DFT results

We ran DFT-r2SCAN on Co6Fe3Al2In (Immm) and found that its theoretical density is 8.011 g/cm³, its average nearest-neighbor distance is 2.437 Å, its unit-cell parameter a is 4.060 Å, its b-axis length is 5.780 Å, its unit-cell parameter c is 12.19 Å and its mean nearest-neighbour (NN) distance of aluminum for a coordination number of 8 is 2.463 Å.
When Ca2LaYIr2Zn2 (C2) is calculated with DFT-r2SCAN, the theoretical density is 7.202 g/cm³, the average nearest-neighbor distance is 2.775 Å, the unit-cell parameter a is 9.181 Å, the b-axis length is 11.25 Å, the unit-cell parameter c is 8.217 Å and the angle between the a and c axes of the conventional cell is 116.5 deg.
We ran DFT-r2SCAN on Ti5Re2Mo (Pmm2) and found that its theoretical density is 9.210 g/cm³, its average nearest-neighbor distance is 2.684 Å, its unit-cell parameter a is 3.123 Å, its b-axis length is 6.263 Å, its unit-cell parameter c is 6.523 Å and its mean nearest-neighbour (NN) distance of molybdenum for a coordination number of 8 is 2.707 Å.
When CsRbIrClBr5 (Imm2) is calculated with DFT-r2SCAN, the theoretical density is 4.807 g/cm³, the average nearest-neighbor distance is 2.727 Å, the mean nearest-neighbour (NN) distance of cesium for a coordination number of 12 is 3.728 Å and the mean nearest-neighbour (NN) distance of rubidium for a coordination number of 12 is 3.728 Å.
We ran DFT-HSE06 on MgPbTeSe (P-1) and found that its theoretical density is 6.629 g/cm³, its average nearest-neighbor distance is 2.923 Å and its mean nearest-neighbour (NN) distance of tellurium for a coordination number of 6 is 3.069 Å.
When ordered HfTa0.5Nb1.5WSi2 (Pm) is calculated with DFT-r2SCAN, the theoretical density is 11.06 g/cm³, the average nearest-neighbor distance is 2.606 Å, the unit-cell parameter a is 6.182 Å, the b-axis length is 5.088 Å, the unit-cell parameter c is 6.191 Å and the angle between the a and c axes of the conventional cell is 90.01 deg.
When HfV3 (Fm-3m) is calculated with DFT-r2SCAN, the theoretical density is 9.007 g/cm³, the average nearest-neighbor distance is 2.707 Å, the unit-cell parameter a is 6.252 Å, the mean nearest-neighbour (NN) distance of vanadium for a coordination number of 8 is 2.707 Å and the mean nearest-neighbour (NN) distance of hafnium for a coordination number of 8 is 2.707 Å.
We ran DFT-r2SCAN on BaAl2Se4 (Cccm) and found that its theoretical density is 4.117 g/cm³, its average nearest-neighbor distance is 2.533 Å, its unit-cell parameter a is 6.207 Å, its b-axis length is 11.46 Å, its unit-cell parameter c is 11.50 Å and its mean nearest-neighbour (NN) distance of aluminum for a coordination number of 4 is 2.400 Å. In experiments on BaAl2Se4 (P4/nnc), the density is 4.18 g/cm³ (directly measured density).
We ran DFT-r2SCAN on Nb4AgAu3In4 (Imm2) and found that its theoretical density is 11.27 g/cm³, its average nearest-neighbor distance is 2.771 Å, its unit-cell parameter a is 4.662 Å, its b-axis length is 11.96 Å, its unit-cell parameter c is 8.085 Å and its mean nearest-neighbour (NN) distance of gold for a coordination number of 11 is 2.960 Å.
When LiBaBiI6 (P312) is calculated with DFT-PBEsol, the theoretical density is 4.917 g/cm³, the average nearest-neighbor distance is 3.010 Å, the unit-cell parameter a is 7.711 Å, the unit-cell parameter c is 7.311 Å and the mean nearest-neighbour (NN) distance of iodine for a coordination number of 3 is 3.142 Å.
We ran DFT-r2SCAN on Mn2FePtNiPd7 (Cm) and found that its theoretical density is 11.23 g/cm³, its average nearest-neighbor distance is 2.670 Å, its unit-cell parameter a is 9.427 Å, its b-axis length is 5.474 Å, its unit-cell parameter c is 6.674 Å and its angle between the a and c axes of the conventional cell is 90.97 deg.
When CsRbSrSn2S4 (Cm) is calculated with DFT-HSE06, the theoretical density is 3.878 g/cm³, the average nearest-neighbor distance is 2.774 Å, the unit-cell parameter a is 17.97 Å, the b-axis length is 4.146 Å, the unit-cell parameter c is 8.680 Å and the angle between the a and c axes of the conventional cell is 117.2 deg.
When BeZnHg3Te5 (Pm) is calculated with DFT-r2SCAN, the theoretical density is 6.945 g/cm³, the average nearest-neighbor distance is 2.657 Å, the unit-cell parameter a is 7.714 Å, the b-axis length is 4.456 Å, the unit-cell parameter c is 18.47 Å and the angle between the a and c axes of the conventional cell is 98.12 deg.
When ScGaO3 (P63cm) is calculated with DFT-HSE06, the theoretical density is 4.951 g/cm³, the average nearest-neighbor distance is 1.963 Å, the unit-cell parameter a is 5.728 Å, the unit-cell parameter c is 11.52 Å and the mean nearest-neighbour (NN) distance of scandium for a coordination number of 7 is 2.194 Å.
We ran DFT-r2SCAN on Ti6Fe2Co3Ir (I4mm) (remark: doubtful) and found that its theoretical density is 7.803 g/cm³, its average nearest-neighbor distance is 2.583 Å, its unit-cell parameter a is 4.252 Å, its unit-cell parameter c is 18.08 Å, its mean nearest-neighbour (NN) distance of iridium for a coordination number of 13 is 2.781 Å and its mean nearest-neighbour (NN) distance of cobalt for a coordination number of 13 is 2.764 Å.
We ran DFT-r2SCAN on HfAg8 (I4/mmm) and found that its theoretical density is 10.85 g/cm³, its average nearest-neighbor distance is 2.905 Å, its unit-cell parameter a is 8.899 Å, its unit-cell parameter c is 4.026 Å and its mean nearest-neighbour (NN) distance of silver for a coordination number of 12 is 2.927 Å.
We ran DFT-PBEsol on CuAg3Cd2Ge2Te8 (C2) and found that its theoretical density is 6.069 g/cm³, its average nearest-neighbor distance is 2.642 Å, its unit-cell parameter a is 8.886 Å, its b-axis length is 12.30 Å, its unit-cell parameter c is 8.902 Å and its angle between the a and c axes of the conventional cell is 90.01 deg.
We ran DFT-r2SCAN on Pd2Co2Ni2SiGe2 (Pm) and found that its theoretical density is 8.967 g/cm³, its average nearest-neighbor distance is 2.360 Å, its b-axis length is 3.551 Å, its angle between the a and c axes of the conventional cell is 119.9 deg, its mean nearest-neighbour (NN) distance of germanium for a coordination number of 9 is 2.476 Å and its mean nearest-neighbour (NN) distance of silicon for a coordination number of 9 is 2.427 Å.
We ran DFT-HSE06 on Al3In3PAs5 (P1) and found that its theoretical density is 4.602 g/cm³, its average nearest-neighbor distance is 2.471 Å, its unit-cell parameter a is 7.138 Å, its b-axis length is 7.138 Å, its unit-cell parameter c is 7.934 Å and its mean nearest-neighbour (NN) distance of indium for a coordination number of 4 is 2.612 Å.
We ran DFT-PBEsol on yttrium niobate (I41/amd) and found that its theoretical density is 4.737 g/cm³, its average nearest-neighbor distance is 1.912 Å, its unit-cell parameter a is 7.221 Å, its unit-cell parameter c is 6.609 Å and its mean nearest-neighbour (NN) distance of yttrium for a coordination number of 8 is 2.390 Å. As measured, YNbO4 (C2/c) has a density of 5.52 g/cm³.
When LaCe5CoSn2 (Amm2) is calculated with DFT-PBEsol, the theoretical density is 8.301 g/cm³, the average nearest-neighbor distance is 2.955 Å, the unit-cell parameter a is 3.523 Å, the b-axis length is 14.66 Å, the unit-cell parameter c is 8.800 Å and the mean nearest-neighbour (NN) distance of lanthanum for a coordination number of 2 is 2.870 Å.
We ran r2SCAN+D3(BJ) on Pd2TeSeI4 (Pm) and found that its theoretical density is 6.497 g/cm³, its average nearest-neighbor distance is 2.734 Å, its mean nearest-neighbour (NN) distance of tellurium for a coordination number of 3 is 2.659 Å and its mean nearest-neighbour (NN) distance of selenium for a coordination number of 3 is 2.567 Å.
When FeRuP2 (C2) is calculated with DFT-PBEsol, the theoretical density is 7.327 g/cm³, the average nearest-neighbor distance is 2.298 Å, the mean nearest-neighbour (NN) distance of ruthenium for a coordination number of 6 is 2.348 Å and the mean nearest-neighbour (NN) distance of iron for a coordination number of 6 is 2.351 Å.
When La3YRu4Pb4Si4 (Cm) is calculated with DFT-r2SCAN, the theoretical density is 8.702 g/cm³, the average nearest-neighbor distance is 2.628 Å, the unit-cell parameter a is 9.079 Å, the b-axis length is 8.755 Å, the unit-cell parameter c is 9.336 Å and the angle between the a and c axes of the conventional cell is 107.8 deg.
When CSi4 (Imm2) is calculated with DFT-r2SCAN, the theoretical density is 2.655 g/cm³, the average nearest-neighbor distance is 2.051 Å, the unit-cell parameter a is 3.500 Å, the b-axis length is 17.63 Å, the unit-cell parameter c is 5.043 Å and the mean nearest-neighbour (NN) distance of carbon for a coordination number of 4 is 1.972 Å.
We ran DFT-r2SCAN on Ba4MnCuSi6 (Fmm2) (remark: not the ground state) and found that its theoretical density is 4.457 g/cm³, its average nearest-neighbor distance is 2.762 Å, its unit-cell parameter a is 8.422 Å, its b-axis length is 10.13 Å, its unit-cell parameter c is 14.61 Å and its mean nearest-neighbour (NN) distance of copper for a coordination number of 3 is 2.409 Å.
When ordered W2SnTe3.5S0.5Se2 (P1) is calculated with rev-vdW-DF2, the theoretical density is 7.930 g/cm³, the average nearest-neighbor distance is 2.631 Å, the unit-cell parameter a is 6.940 Å, the b-axis length is 7.847 Å, the unit-cell parameter c is 10.08 Å and the mean nearest-neighbour (NN) distance of sulfur for a coordination number of 3 is 2.606 Å.
We ran DFT-PBEsol on AgAuNi6In2 (Cm) and found that its theoretical density is 10.80 g/cm³, its average nearest-neighbor distance is 2.494 Å, its unit-cell parameter a is 12.32 Å, its b-axis length is 4.888 Å, its unit-cell parameter c is 4.648 Å and its angle between the a and c axes of the conventional cell is 103.2 deg.
When V8Ni7Rh (Imm2) is calculated with DFT-r2SCAN, the theoretical density is 7.963 g/cm³, the average nearest-neighbor distance is 2.471 Å, the unit-cell parameter a is 6.016 Å, the b-axis length is 10.27 Å, the unit-cell parameter c is 6.222 Å and the mean nearest-neighbour (NN) distance of rhodium for a coordination number of 13 is 2.655 Å.
We ran DFT-r2SCAN on NbP4 (C2/c) and found that its theoretical density is 4.148 g/cm³, its average nearest-neighbor distance is 2.263 Å, its unit-cell parameter a is 5.395 Å, its b-axis length is 11.48 Å, its unit-cell parameter c is 5.993 Å and its angle between the a and c axes of the conventional cell is 110.8 deg.
We ran DFT-r2SCAN on RuPd3SiGe3 (Pm) and found that its theoretical density is 8.987 g/cm³, its average nearest-neighbor distance is 2.454 Å, its unit-cell parameter a is 5.779 Å, its b-axis length is 3.310 Å, its unit-cell parameter c is 6.437 Å and its angle between the a and c axes of the conventional cell is 90.02 deg.
We ran DFT-PBEsol on MnSbO4 (P2/c) and found that its theoretical density is 6.154 g/cm³, its average nearest-neighbor distance is 1.973 Å, its unit-cell parameter a is 4.591 Å, its b-axis length is 5.586 Å, its unit-cell parameter c is 5.064 Å and its angle between the a and c axes of the conventional cell is 90.86 deg.